Simulation summary

Si(100)-(2×1), with one F on each dimer atom, etch step (*Si)2(*SiF)GeF + HF(g) → (*Si)2GeF2 + *SiHF (HF breaking the Ge-Si dimer bond; Ge in place of the reacting Si atom), 1.18 nm² cell by rev-vdW-DF2//r²SCAN+rVV10 (remark: r2SCAN+rVV10 missed its lab check on barriers) => reaction barrier with respect to the adsorbed reactant 1.59 eV
α-cristobalite SiO2(101), θ(F) = 4.9 nm⁻², ligand transfer F* + GaCl3 → Cl* + GaFCl2, which hands Cl to a top Si atom (originally bonded to 3 O and 1 F), 1.63 nm² cell by HSE06-D3(BJ)//r²SCAN+rVV10 (remark: r2SCAN+rVV10 missed its lab check on barriers; a higher saddle may lie on the way) => reaction barrier with respect to the adsorbed reactant 1.26 eV, saddle-point energy relative to the separated reactants 0.72 eV, energy barrier of the back reaction from the adsorbed products 0.50 eV, overall activation energy with desorption included, taken as the largest climb from any state to a later one 1.38 eV
Ge(111), with one H on each top Ge atom, etch step (*Ge)GeH2F → *GeH + GeHF(g) (GeHF leaving), 1.25 nm² cell by HSE06-D3(BJ)//r²SCAN+rVV10 (remark: r2SCAN+rVV10 missed its lab check on barriers) => reaction barrier height 1.71 eV, effective barrier (largest energy rise from an earlier to a later state along the pathway, including desorption) 1.84 eV
β-Si3N4(0001) with 6.0 NH2 and 6.0 NH per nm², etch step (*N)2(*NH)Ge(NH2) + HF(g) + H2O(g) → (*N)2(*NH)GeF + H2O(g) + NH3(g) (HF replacing NH2, with H2O as the proton's relay; Ge in place of the reacting Si atom), 1.50 nm² cell by HSE06-D3(BJ)//r²SCAN+rVV10 (remark: r2SCAN+rVV10 missed its lab check on barriers) => reaction barrier measured from the adsorbed initial state 0.99 eV